Calculated properties

compound  symmetry  system  method  result
trigonal ZrTiS₃Se  P3m1  +3.6% shear strain between [1-100] and [0001]  r2SCAN+D3(BJ)  strain energy 1.154 meV per atom; stress in shear 0.484 GPa
orthorhombic Fe₂RuPd₂Ni₃  Pmm2  -1.5% biaxial strain in the (010) plane  PET-OMat-S (machine-learned potential)  strain energy 4.535 meV per atom; average in-plane normal stress (+ tensile, − compressive) -3.796 GPa